Computed values

According to SevenNet-l3i5 (machine-learned potential), BaLaN (space group P4/nmm) (remark: doubtful: it relaxed to a cell whose proportions differ from the given one's by over 8%) has a volume per atom of 33 Å^3/atom. At the HSE06 hybrid DFT level, Ba2Ga2O5 (space group Imma) shows a volume per atom of 14 Å^3/atom. According to HISS+SOC, InGaTe (space group P3m1) (-1% uniaxial strain along [0001]) has a volume per atom of 28 Å^3/atom. At the r2SCAN meta-GGA level, ordered Al0.5Ga0.5O (space group Imm2) shows a volume per atom of 13 Å^3/atom.